Computed values

| formula | symmetry | functional | result |
|---|---|---|---|
| BaAu3Si2 | No. 12 | r2SCAN meta-GGA | EFG tensor eigenvalue V_zz for Ba 2.54 ×10²¹ V/m²; η of the EFG at Ba 0.13; magnitude of the Ba quadrupole coupling constant 14.5 MHz; position of the highest-frequency peak in the barium NQR spectrum 7.27 MHz; EFG tensor eigenvalue V_zz for Si 3.52 ×10²¹ V/m²; η of the EFG at Si 0.41 |
| La4Ni3Ir | No. 25 | r2SCAN meta-GGA | Drude plasma energy ħΩ_p 4.11 eV; root-mean-square Fermi velocity 4.53 ×10⁵ m/s; λ × ρ_0 13.9 ×10⁻¹⁶ Ω m²; minimum unscreened plasma frequency 3.00 eV; maximum plasma frequency 4.66 eV; resistivity × MFP along the best axis 11.1 ×10⁻¹⁶ Ω m² |
| MnAlGe | No. 8 | r2SCAN meta-GGA | interband part of Im ε(ω) at a photon energy of 0.5 eV 23; interband part of Im ε(ω) at a photon energy of 0.75 eV 34; interband part of Im ε(ω) at a photon energy of 1 eV 36; interband part of Im ε(ω) at a photon energy of 1.25 eV 39; interband part of Im ε(ω) at a photon energy of 1.5 eV 32; interband part of Im ε(ω) at a photon energy of 2 eV 24 |
| NdCo2B2 | No. 14 | r2SCAN meta-GGA | optical dielectric constant (real part, 633 nm) -1.7; imaginary part of the relative permittivity at 633 nm 22 |